formula & symmetry & functional & total magnetic moment per atom [μB/atom] \\
\hline
C2 Hf1 Nb2 & R$\bar{3}$m, No. 166 & LDA & 0.00 \\
Ga2TeSe & P-6m2 & r2SCAN+rVV10 & 0.00 \\
Mg1 Pd1 & P4/mmm, No. 123 & r2SCAN & 0.00 \\
Li3 Nb1 S4 Se4 Zn4 & P$\bar{4}$, No. 81 & r2SCAN & 0.00 \\
As1 I4 Rb1 Sr3 & P2$_1$/m, No. 11 & r2SCAN & 0.00 \\
B2 S6 Sn3 & R$\bar{3}$m, No. 166 & PBEsol & 0.00 \\
Li3 Mg2 O6 Ta1 & C2/m, No. 12 & r2SCAN & 0.00 \\
Ba1 Cl7 Mg2 Na1 & Imma, No. 74 & r2SCAN+rVV10 & 0.00 \\